Simulation summary

BAs (F-43m), in biaxial tension in (111), equal strains in the plane, free along its normal by r²SCAN → mean in-plane true stress σ_∥ (biaxial ε = 12%) 25.2 GPa, mean in-plane true stress σ_∥ (biaxial ε = 14%) 26.6 GPa, mean in-plane true stress σ_∥ (biaxial ε = 16%) 27.4 GPa, mean in-plane true stress σ_∥ (biaxial ε = 18%) 27.8 GPa, mean in-plane true stress σ_∥ (biaxial ε = 20%) 27.8 GPa, mean in-plane true stress σ_∥ (biaxial ε = 22%) 27.5 GPa